- InGaZnO4 in the amorphous phase, O atom (bonded to 2 In and 2 Ga; to 2 In and 1 Ga without the defect; 2.93 Å from the defect) at an O vacancy holding one H (charge -1; as H on metal; the missing O was bonded to 1 In, 1 Ga and 1 Zn; nearest metals In at 1.5 Å, Ga at 1.6 Å, Ga at 2.6 Å, Ga at 3.5 Å and Ga at 3.6 Å): LAK on r2SCAN geometries (remark: such values missed their lab check; a learned potential made the glass; the structure isn't a minimum in HSE06; metals trap two of the electrons, and in HSE06 such forms are almost never as stable as charge +1) ¹⁷O quadrupole coupling C_Q (eQV_zz/h) 3.00 MHz